First-principles data

Calculations on ordered CoGa0.5Al0.5 (No. 123) (+3% uniaxial strain along [110]) with PET-OMat-S (machine-learned potential) (remark: without LO-TO splitting) yield a highest zone-center phonon of 347 cm⁻¹.

Calculations on Li2AgSn (No. 216) with MACE-MPA-0 (machine-learned potential) (remark: without LO-TO splitting) yield a highest zone-center phonon of 321 cm⁻¹.

With SevenNet-0 (machine-learned potential), we obtain for PdCoSi (No. 6) (remark: without LO-TO splitting) a highest zone-center phonon of 394 cm⁻¹.

With PET-OMAD-S (machine-learned potential), we obtain for HfZr2WC4 (No. 8) (remark: without LO-TO splitting) a highest zone-center phonon of 685 cm⁻¹.

Calculations on ordered Mg0.25Hg0.75S (No. 6) with MACE-MPA-0 (machine-learned potential) (remark: without LO-TO splitting) yield a highest zone-center phonon of 302 cm⁻¹.

With r2SCAN meta-GGA, we obtain for Ga3Al3As5Sb (No. 156) (+2% biaxial strain in the (0001) plane, other dimensions held) (remark: without LO-TO splitting) a highest zone-center phonon of 369 cm⁻¹.

Calculations on potassium metaarsenite (No. 166) with GGA-PBEsol (remark: without LO-TO splitting) yield a highest zone-center phonon of 439 cm⁻¹.

With GGA-PBEsol, we obtain for InGaN2 (P3m1) (remark: without LO-TO splitting) a highest zone-center phonon of 645 cm⁻¹.